| Formula | Symmetry | Method | ΔH$_f$ [eV atom⁻¹] |
|---|---|---|---|
| Pd$_6$InSn | P-6m2, No. 187 | RPA@r2SCAN | -0.54 |